| crystal | symmetry | case | functional | result |
|---|---|---|---|---|
| Ti4CN | I-4m2 | - | r²SCAN+SOC | density of states within about 0.2 eV of the Fermi level 0.478 states/eV per atom |
| AgCu2Al | I4/mmm | - | PBEsol | density of states within about 0.2 eV of the Fermi level 0.307 states/eV per atom; mean Fermi velocity 9.859 10⁵ m/s; shear modulus (Hill average) 40.31 GPa; Young's modulus (Hill average) 110.3 GPa; elastic constant C11 156.2 GPa; elastic constant C12 130.8 GPa |
| Sn2ZrS3Te3 | P3m1 | - | LDA (VWN) | density of states within about 0.2 eV of the Fermi level 0.288 states/eV per atom |
| Hf2WAl3 | R-3m | under uniaxial strain of -1.5% in the [0001] direction | r²SCAN | density of states within about 0.2 eV of the Fermi level 0.566 states/eV per atom; energy relative to the unstrained cell 2.936 meV/atom; uniaxial stress, positive in tension -3.723 GPa |
| PbGe | P3m1 | - | LDA | density of states within about 0.2 eV of the Fermi level 0.422 states/eV per atom |
| WAlB | Cmcm | - | optPBE-vdW | density of states within about 0.2 eV of the Fermi level 0.217 states/eV per atom |
| PtPdPb | C2/m | - | PBEsol | density of states within about 0.2 eV of the Fermi level 0.386 states/eV per atom; shear modulus (Hill average) 31.94 GPa; Young's modulus (Hill average) 89.08 GPa; Poisson's ratio (Hill average) 0.394; longitudinal speed of sound in a polycrystal 3.409 km/s; transverse speed of sound in a polycrystal 1.424 km/s |
| Sc3Ir2Ag | Cmmm | - | vdW-DF-cx | density of states within about 0.2 eV of the Fermi level 0.531 states/eV per atom |